am-InGaZnO4 with a surface OH concentration of 6.9 per nm², surface Ga atom (bonded to 3 O, and to N of the adsorbate; 1.0 Å below the adsorbate-free surface's top heavy atom) beside the adsorbed product of the step O-H* + Ti(NMe2)4 → O-Ti(NMe2)3* + HNMe2, adsorbed at an areal density of 0.86/nm² / r2SCAN ΔSCF on r2SCAN+rVV10 geometries (remark: its lab check passed, but had no case like this; one small patch, and a learned potential made the glass; the surface is metastable, as it has a lower form; the product may have lower forms) / core-level Ga 2p3/2 binding-energy shift (relative to the substrate's own line): 0.20 eV / initial-state part of the Ga 2p3/2 shift (relative to the substrate's own line): 0.02 eV / final-state (screening) part of the Ga 2p3/2 shift (relative to the substrate's own line): 0.18 eV
bare, unpassivated (10-10) GaN, surface Ga atom (bonded to 3 N, and to O of the adsorbate; 0.1 Å below the adsorbate-free surface's top heavy atom) beside reacted acetic acid (split into C2H3O2 (on Ga) and H (on N)), adsorbed at an areal density of 1.01/nm² / HSE06 ΔSCF on r2SCAN+rVV10 geometries (remark: its lab check passed, but had no case like this; other products may be lower) / core-level Ga 2p3/2 binding-energy shift (relative to the substrate's own line): 0.89 eV